Computed values

metal-ferroelectric-metal stack of (001)-oriented P4mm BaTiO₃ and Pt(001) electrodes at zero bias, 17 cation planes thick, ending in TiO2, fcc Pt strained to fit the film, abrupt single-domain model, with Nb in place of all the outermost cations at its top interface, polarized toward the top interface, reached by spontaneous reversal from the opposite polarity, at the interface that the polarization points toward
functional: r2SCAN+rVV10
remark: not checked against measurements
areal density of Nb(film)–Pt(electrode) contacts: 6.4 per nm²
minimum Nb(film)–Pt(electrode) interatomic distance d_min: 2.41 Å
average Nb(film)–Pt(electrode) bond length: 2.41 Å